{"compound": "Li4CaAs2", "space_group": "R-3m", "method": "r²SCAN+rVV10", "magnetic moment [μB per atom]": 0.00}
{"compound": "tetragonal barium scandium selenide BaSc31Se32", "space_group": "P4/mmm, no. 123", "method": "r²SCAN", "magnetic moment [μB per atom]": 0.00}
{"compound": "tetragonal potassium platinum cadmium boride KPt4CdB2", "space_group": "I-42m, no. 121", "method": "GGA-PBEsol", "magnetic moment [μB per atom]": 0.00}
{"compound": "monoclinic SnGeAs2", "space_group": "C2/m, no. 12", "method": "r²SCAN+rVV10", "magnetic moment [μB per atom]": 0.00}
{"compound": "monoclinic bismuth magnesium oxide Bi2Mg8O11", "space_group": "P2_1, no. 4", "method": "r²SCAN+U", "magnetic moment [μB per atom]": 0.00}
{"compound": "trigonal Al5GeSe4", "space_group": "P-3m1, no. 164", "method": "r²SCAN", "magnetic moment [μB per atom]": 0.00}
{"compound": "Mo3O8", "space_group": "C2/m", "method": "r²SCAN+U", "magnetic moment [μB per atom]": 0.00}
{"compound": "monoclinic LaSb3S6", "space_group": "P2_1/m, no. 11", "method": "r²SCAN+D4", "magnetic moment [μB per atom]": 0.00}
{"compound": "orthorhombic Ba16LaCu7TaTe7O48", "space_group": "Cmmm, no. 65", "method": "r²SCAN+U", "remark": "the magnetic order is undecided", "magnetic moment [μB per atom]": 0.01}
{"compound": "monoclinic lutetium copper zirconium nitride Lu5Cu4Zr10N20", "space_group": "C2/m, no. 12", "method": "r²SCAN", "remark": "the magnetic order is undecided", "magnetic moment [μB per atom]": 0.01}
{"compound": "triclinic NaBa8Sr6Gd(O2)16", "space_group": "P1, no. 1", "method": "r²SCAN", "remark": "the magnetic order is undecided", "magnetic moment [μB per atom]": 0.15}
{"compound": "CeZr2N4", "space_group": "Pnma", "method": "r²SCAN", "magnetic moment [μB per atom]": 0.00}
{"compound": "tetragonal BeSiSb2", "space_group": "I-42d, no. 122", "method": "r²SCAN", "magnetic moment [μB per atom]": 0.00}
{"compound": "tetragonal Pt-Sn compound Pt2Sn", "space_group": "P4/mmm, no. 123", "method": "r²SCAN+rVV10", "magnetic moment [μB per atom]": 0.00}
{"compound": "orthorhombic Fe-Ni-Ga compound FeNi8Ga3", "space_group": "Immm, no. 71", "method": "r²SCAN", "magnetic moment [μB per atom]": 0.00}
{"compound": "rhombohedral calcium silver chloride CaAgCl3", "space_group": "R3c, no. 161", "method": "r²SCAN+rVV10", "magnetic moment [μB per atom]": 0.00}